compound; symmetry; functional; volume [Å³ per atom]
SiSn; P6_3mc; DFT (LDA); 25.9
cubic perovskite KBiO3; Pm-3m; DFT-PBEsol; 15.0